Calculated properties

crystal  space group  system  method  remark  result
Sr2ZnBi2  Ibam  -1.2% uniaxial strain along [001]  PBE+D3  -  density of states within about 0.2 eV of the Fermi level 0.097 states/eV per atom; energy relative to the unstrained cell 0.814 meV/atom; uniaxial stress, positive in tension -0.667 GPa
TiNbRu2  No. 123  -  DFT-PBEsol  -  density of states within about 0.2 eV of the Fermi level 0.753 states/eV per atom; mean Fermi velocity 3.534 10⁵ m/s; shear modulus (Hill average) 92.43 GPa; Young's modulus (Hill average) 246.4 GPa; elastic constant C11 385.3 GPa; elastic constant C12 159.8 GPa
Pd2GeSi  No. 4  -1.5% biaxial strain in the (100) plane  DFT-PBEsol  -  density of states within about 0.2 eV of the Fermi level 0.315 states/eV per atom; mean in-plane stress, positive in tension -1.852 GPa
Co3NiSi4  No. 146  on the lattice of Co3PdSi4  DFT-PBE  -  density of states within about 0.2 eV of the Fermi level 0.421 states/eV per atom
LaMnZn2  No. 123  -0.75% biaxial strain in the (001) plane  DFT (r2SCAN)  -  density of states within about 0.2 eV of the Fermi level 0.662 states/eV per atom; mean Fermi velocity 4.423 10⁵ m/s; spin polarisation near the Fermi level -2.29 %; largest spin moment on one atom 3.773 μB
AuPd4In3  No. 187  on the lattice of AuAg4In3  DFT-PBEsol  doubtful  density of states within about 0.2 eV of the Fermi level 0.692 states/eV per atom
HfNb4N5  I4/mmm  at 3 GPa  DFT (r2SCAN)  -  density of states within about 0.2 eV of the Fermi level 0.346 states/eV per atom
cubic ReO3  Pm-3m  +1% biaxial strain in the (110) plane  DFT-PBEsol  doubtful  density of states within about 0.2 eV of the Fermi level 0.225 states/eV per atom